{"compound": "four-layer hexagonal RuBaO3", "system": "neutral missing Ru atom (v(Ru)), supercell size: 40 atoms", "method": "PBEsol", "remark": "doubtful", "electronic density of states near the Fermi level (within about 0.4 eV) [states/eV per atom]": 0.620}
{"compound": "ordered GaTe0.5Se0.5", "space_group": "#186", "system": "freestanding sheet, 3L", "method": "PBE+D3", "me* [m0]": 0.14}
{"compound": "YAlSi", "space_group": "Cmcm", "system": "neutral Al-on-Y antisite, 36-atom cell, from the pure elements", "method": "PET-OMat-S (machine-learned potential)", "E_form [eV]": 2.95}
{"compound": "FeB-type HfSi", "method": "r²SCAN", "electronic density of states near the Fermi level (within about 0.4 eV) [states/eV per atom]": 0.253}
{"compound": "orthorhombic BaCl2 (010) surface", "system": "d_slab = 4.7 Å", "method": "PBEsol", "valence band maximum below the vacuum level [eV]": 7.81}
{"compound": "ordered HgSe0.5Te0.5 (110) surface", "space_group": "#26", "system": "d_slab = 7.8 Å", "method": "PBEsol", "surface formation energy [J m⁻²]": 0.15}
{"compound": "NiCoFe2 (110) surface", "space_group": "#123", "system": "d_slab = 6.2 Å", "method": "PBE", "net magnetization [Bohr magnetons per atom]": 2.04}
{"compound": "V3GeN", "space_group": "#63", "method": "PBEsol", "ΔEf [eV/atom]": -0.85}
{"compound": "InGaS2", "space_group": "R3m", "system": "sheet, 4 layers", "method": "HSE06@PBE", "remark": "doubtful", "conduction band minimum below the vacuum level [eV]": 4.01}
{"compound": "Na3Ag2Cl5", "space_group": "Immm", "system": "neutral Na interstitial, 30-atom cell", "method": "PBEsol", "largest displacement of a host atom [angstrom]": 3.397}
{"compound": "ordered AuMg0.5Zn0.5Pt4", "space_group": "#8", "method": "LDA", "electronic density of states near the Fermi level (within about 0.4 eV) [states/eV per atom]": 0.714}
{"compound": "NiPtSi2", "space_group": "#26", "method": "AM05", "electronic density of states near the Fermi level (within about 0.4 eV) [states/eV per atom]": 0.267}
{"compound": "NbTa2C3", "space_group": "#164", "method": "PBEsol", "ΔEf [eV/atom]": -0.66}
{"compound": "Co3NiSiGe", "space_group": "Pm", "system": "Pd substituting for Co (next to 5 Co, 2 Ge, 3 Ni and 3 Si), 16.7% Pd", "method": "PBE", "electronic density of states near the Fermi level (within about 0.4 eV) [states/eV per atom]": 0.787, "spin polarization around the Fermi energy [%]": -30.59, "total spin moment per cell [μ_B]": 2.826, "maximum site-projected spin moment [μ_B]": 0.770}
{"compound": "GaSe", "system": "freestanding sheet", "method": "PBEsol", "conduction band minimum below the vacuum level [eV]": 3.75}
{"compound": "TiHf2CN2", "space_group": "#156", "system": "neutral missing Hf atom (v(Hf)) (next to 3 C and 3 N), 24-atom supercell, referenced to the pure elements", "method": "PET-OMat-S (machine-learned potential)", "E_form [eV]": 4.51}